Simulation summary

crystal, space group, system, theory, remark, result
PbWS₂Se₂, Cm, -, LDA, doubtful, DOS within ~0.2 eV of EF 0.279 states/eV per atom
Fe₂SeTe, Pmmn, under uniaxial strain of -0.8% in the [001] direction, SevenNet-0 (machine-learned potential), doubtful: it relaxed to a cell whose proportions differ from the given one's by over 8%, E_strain 0.114 meV atom⁻¹; uniaxial stress σ (positive in tension) -0.266 GPa
MgZn7O8, Cm, +3% uniaxial strain along [100], PET-OMat-S+D3(BJ) (machine-learned potential), -, E_strain 4.526 meV atom⁻¹; uniaxial stress σ (positive in tension) 4.000 GPa
GeSi₃, R3m, -, LDA, -, V/N 20 A^3/atom
Ba₃ZrHf₂O₉, P4/mmm, under uniaxial strain of +1.5% in the [001] direction, HSE06@PBE, -, calculated bandgap energy 5.2 eV
Ca₂MgF₆, Immm, -, SevenNet-0 (machine-learned potential), -, V/N 13 A^3/atom
MnCo, P4/mmm, -3% (110) biaxial strain, GGA-PBE, -, calculated bandgap energy 0.0 eV
Pb2BiTaS6, C2/m, -, PBE0, -, calculated minimum direct band gap 1.901 eV
Pb₂MgSe₂Te, P3̄m1, -, PET-MAD-S 1.6 (machine-learned potential), -, lowest optical phonon frequency at Γ (imaginary shown as negative) 46.37 cm-1
open-framework Si (Si24), Cmcm, -1.5% (001) biaxial strain, GGA-PBE, -, d_max from Si to its first coordination shell 2.392 Å; out-of-plane strain normal to (001) 0.864 %
BaCaSn2O6, Fm-3m, -, SevenNet-0 (machine-learned potential), -, E_form -2.2 eV per atom
VCuCl₂F, C2/m, at 4.5 GPa, BLYP, -, maximum local spin moment 2.619 μB